First-principles data

At the r2SCAN+rVV10 level, Dy2 Pm1 Se6 Tl3 (space group C2/m, no. 12) shows a volume of 28.9 Å^3/atom.